{"formula": "chlorinated alpha-Al2O3 (0001) with 5.1 terminal Cl per nm² plus 5.1 bridging OH per nm²", "case": "surface Cl atom (bonded to Al, and to Zr of the adsorbate; 0.1 Å below the adsorbate-free surface's top heavy atom) beside the adsorbed product of the step O-H* + Zr(NMe2)4 → O-Zr(NMe2)3* + HNMe2, θ = 0.73 nm⁻²", "xc": "r2SCAN+rVV10", "remark": "the product may have lower forms", "bond length Cl-Al [Å]": 2.23, "bond length Cl-Zr (to the adsorbate) [Å]": 2.61}
{"formula": "ZrO2(-111) (monoclinic, hydroxylated, bridging OH at 4.5 nm⁻²)", "case": "Cl atom (bonded to Al) of intact adsorbed AlCl3, θ = 0.75 nm⁻²", "xc": "r2SCAN+rVV10", "remark": "a bond of the surface opens", "bond length Cl-Al [Å]": 2.19, "height above the adsorbate-free surface's top heavy atom [Å]": 3.3}
{"formula": "bixbyite (Ia-3) In2O3 with a hydroxylated (111) face carrying bridging OH at an areal density of 3.4 nm⁻²", "case": "Cl atom (in AlCl2; bonded to Al; accepting an H bond from O) of the adsorbed product of the step O-H* + AlCl3 → O-AlCl2* + HCl, θ = 0.56 nm⁻²", "xc": "r2SCAN+rVV10", "remark": "the product may have lower forms", "bond length Cl-Al [Å]": 2.16, "hydrogen-bond length from H to its acceptor (accepted from O) [Å]": 2.34, "height above the adsorbate-free surface's top heavy atom [Å]": 2.4}